Calculations on missing oxygen atom in a low-density amorphous InGaZnO₄ network of 4.75 g/cm³ (averaged over 3 sites with 2 In and 1 Zn around the O site) with HSE06 (remark: a learned potential made the glass; not checked against measurements; the RPA puts such levels lower in energy) yield a +2/0 defect level depth below the conduction band edge (positive = below E_C), after any hop to a lower-energy site in each charge state of 0.58 eV.

With r2SCAN+rVV10, we obtain for wurtzite Al₀.₇₅Sc₀.₂₅N alloyed with Y at 8.33% of the cation sites ((0001)-oriented film at -2% biaxial strain, single Al₃₂Sc₁₂Y₄N₄₈ special quasirandom structure) (remark: not checked against measurements) an ε_⊥(0) relative to c at fixed strain of 9.54 and an ε_zz (static, z ∥ c) at constant strain of 12.16.

With r2SCAN on r2SCAN+rVV10 geometries, we obtain for reacted PCl3 (split into P (on Al and Ni) and 3 × Cl (on Al and Ni)) on clean NiAl(110) surface (surface coverage 1.08 nm⁻²) (remark: other products may be lower) a work function with the adsorbate present of 5.02 eV.

Calculations on lithium-site silicon in LiNbO3-type LiTaO₃ with DD-RSH-CAM yield a nearest-neighbor Si-O distance (charge state +3) of 1.78 angstrom, a Si dopant offset from the lattice site at q = +3 of 0.30 angstrom, a nearest-neighbor Si-O distance (charge state +2) of 1.78 angstrom, a Si dopant offset from the lattice site at q = +2 of 0.31 angstrom, a nearest-neighbor Si-O distance (charge state +1) of 1.75 angstrom and a Si dopant offset from the lattice site at q = +1 of 0.40 angstrom.

Calculations on gaseous MoO2(NEtMe) (name: (ethylmethylamido)dioxomolybdenum) with ωB97M-V//ωB97X-D3(BJ) yield a cation energy change on optimisation from the neutral molecule's geometry of -0.32 eV and a negative-ion energy change on relaxing from the neutral's geometry of -0.11 eV.

Calculations on a freestanding HfO₂ thin film with (111) orientation and 5 cation layers derived from the R3 bulk structure (indexed on a 5.1 × 5.1 × 5.1 Å cell, at -1.5% biaxial strain, bare, faces named by its polarization as cut) with r2SCAN on r2SCAN+rVV10 geometries (remark: not checked against measurements) yield an E_rel of the parent bulk at equal strain (ref. unstrained bulk m-phase, P21/c) of 228.7 meV per cation.

Calculations on β-Si3N4(0001) with 6.0 OH and 6.0 NH per nm², after replacing 0.7 OH per nm² by Cl (1.50 nm² cell) with r2SCAN+rVV10 (remark: the starting surface has a lower form) yield a mean Bader charge of added Cl bonded to 1 Si of -0.79 e and a mean Cl-Si bond length for added Cl bonded to 1 Si of 2.074 angstrom.

With r²SCAN, we obtain for Cu on C's site in C (Fd-3m) (net spin 2 μB at charge +1 and 3 μB at charge 0) (remark: the spin is unsure; such energies were too low in their lab check) a vertical luminescence energy for conduction-band electron capture, initial defect charge +1 of 3.68 eV, a Franck-Condon photoionization energy for electron release from charge 0 of 3.95 eV, a vertical PL energy, valence band hole captured by the defect at q = 0 of 0.41 eV and a vertical valence-band-to-defect transition energy, initial charge +1 of 0.68 eV.

Calculations on isolated K atom on substrate-free 1H-NbS₂ single layer with a through-thickness S divacancy, one S atom missing from each face at the same lateral site with RPBE on rev-vdW-DF2 geometries (remark: the same calculation in r2SCAN+rVV10 missed its lab check) yield a transition-state energy for penetration relative to the free atom of 1.25 eV and a transition-state energy for passing through the sheet, relative to an adatom on the pristine sheet of 4.41 eV.

With r2SCAN + SOC + Boltzmann transport with a constant relaxation time, we obtain for C15 CaPd₂ (Fd-3m, no. 227) (r²SCAN geometry) (remark: the same calculation in r2SCAN missed its lab check on Hall coefficients for a constant mean free path) a 295 K ordinary Hall coeff. (low field, − for electrons, + for holes) of -0.414 ×10⁻¹⁰ m³/C.

Calculations on polar orthorhombic (Pca21) ZrO2 (clamped to the polar phase's (001) plane at +3% biaxial strain, in its own lowest orientation) with LDA (remark: not checked against measurements) yield a shortest pseudocubic lattice parameter of 4.910 angstrom, an intermediate pseudocubic lattice constant of 5.167 angstrom and a largest pseudocubic lattice parameter of 5.370 angstrom.

With r2SCAN on r2SCAN+rVV10 geometries, we obtain for the reaction Si-CH3 + H2O → Si-OH + CH4 of one molecule with one Si-CH3 bond in carbon-doped oxide (SiCOH) with one CH3 for every three Si (amorphous Si₃₀C₁₀O₅₅H₃₀ model) (one bond chosen for product stability, 1.83 Å long, coordination 3 O + 1 C at the attacked Si and 3 H + 1 Si at the leaving C, angles to the bond at that C 109°, 112°, 113°) (remark: barely checked against measurements; the glass is a bond-switching model; probably about 0.2 eV too low, to judge by coupled cluster on molecules) a ΔE‡ (relative to the separated gas molecule and glass) of 1.67 eV and an activation energy relative to the molecule's lowest-energy state next to the bond of 1.55 eV.

Calculations on a silicon vacancy (V_Si) in the vicinity of the Si(001)-HfO₂ interface (1.7 Å into the silicon beneath its HfO₂-covered top (001) surface (interface 1), position bonded to 4 Si) with HSE06 (remark: one site in one model; this method missed its lab check) yield an isotropic Si-29 hyperfine coupling constant of the atom with the largest spin density, charge state -1 of -551.3 MHz.

With r2SCAN+rVV10, we obtain for the reaction P-O + HF → P-F + H-O of one molecule with one P-O bond in phosphosilicate glass with one P to eight Si (modelled as Si32P4O74) (at one 1.56 Å bond picked as typical, with the attacked P bonded to 4 O, and the leaving O to 1 P and 1 Si at an angle of 143° to the bond, in the product) (remark: the glass is a bond-switching model) a distance between the attacked P and the leaving O of 2.96 angstrom, a separation between the P under attack and the incoming molecule's F of 1.55 angstrom, a F(molecule)–H(transferred) distance of 3.80 angstrom and a distance between the leaving O and the transferred H of 0.98 angstrom.

With ωB97M-V//ωB97X-D3(BJ), we obtain for loss of NH₂ from gas-phase Bi(NH₂)₂⁺ to form Bi(NH₂)⁺ (remark: not checked against measurements) an E_diss at 0 K of 2.71 eV.

Calculations on single Sb atom on freestanding 1H-MoSe₂ monolayer with two adjacent Se column vacancies (four Se atoms missing) (relaxed adsorption geometry) with r2SCAN+rVV10 yield a net atomic charge of Sb from Bader analysis of 0.02 e, a Hirshfeld spin moment of Sb of 0.02 μ_B, a net spin moment of 1 μ_B and a shortest Sb-Mo distance of 2.71 angstrom.

With optB88-vdW//rev-vdW-DF2, we obtain for H loss from cyclo[CH₂CH₂CH₂CH₂CH]* to the surface, giving cyclo[CH₂CH₂CH₂CHCH]* + H*, on Ir(211) (remark: not checked against measurements) a ΔE_r (each adsorbed species calculated separately) of -0.90 eV.

With a collision-limit estimate on ωB97M-V//PBE0-D3(BJ), we obtain for the gas-phase reaction SnH3Me → SnH2Me + H (remark: not checked against measurements) an upper-bound log10 k(p→∞) at 200 °C, with k in s⁻¹ of -17.9, an upper-bound log10 k(p→∞) at 300 °C, with k in s⁻¹ of -11.8 and an upper-bound log10 k(p→∞) at 400 °C, with k in s⁻¹ of -7.5.

Calculations on an O atom (bonded to 3 In and 1 Zn at 1.91 to 2.22 Å) in a-InGaZnO (In:Ga:Zn = 4:1:1) (melt-quench model no. 1, without defects) with r2SCAN with semicore states (remark: such values missed their lab check; a learned potential made the glass) yield a C_Q (e²qQ/h) of ¹⁷O of -2.32 MHz.

Calculations on an isolated pair of neutral F and Ca atoms (lowest electronic state found, relative to the separate atoms) with scalar-relativistic PBE0 (remark: not checked against measurements) yield an interatomic potential at 0.9 Å of 49.40 eV, an interatomic potential at 1 Å of 30.28 eV, an interatomic potential at 1.1 Å of 18.33 eV, an interatomic potential at 1.2 Å of 10.15 eV, an interatomic potential at 1.3 Å of 4.350 eV and an interatomic potential at 1.4 Å of 0.328 eV.

Calculations on a 3-atom Cu cluster on 4H-SiC(0001), with one H on each top Si atom with r2SCAN+rVV10 (remark: this method missed its lab check; reactions weren't searched for, so a lower one may exist) yield an energy of a surface-bond-breaking form relative to the ground-state intact form of -0.86 eV.

With r2SCAN with semicore states, we obtain for a Zn atom (bonded to 4 O at 1.92 to 2.15 Å) in amorphous In-Ga-Zn oxide (In:Ga:Zn = 1:3:6) (defect-free, quenched sample 4) (remark: such values missed their lab check; a learned potential made the glass) a ⁶⁷Zn quadrupolar coupling constant C_Q of 26.1 MHz.

Calculations on a TiO₂/ZrO₂ superlattice (rutile phase, (100) stacking) (m = 3 and n = 3 cation layers, stress σ = 0, P2) with r2SCAN+rVV10 (remark: not checked against measurements) yield an ECoN(Zr) of 6, a largest zirconium shift from the ideal position of 0.17 angstrom and a largest oxygen shift from the ideal position of 0.21 angstrom.

With PBEsol on r2SCAN geometries, we obtain for one impact of a neutral 5 eV H atom on rearranged form of amorphous SiO2 with F (incident along the normal, on a line that passes 0.56 Å from F 1.4 Å below the top and 0.92 Å from Si 2.3 Å below the top, slab at 0 K, at the moment of the greatest force on the projectile) (remark: not checked against measurements; one trajectory, not a mean; a learned potential made the glass) a PE vs. resting slab + distant projectile of 3.32 eV.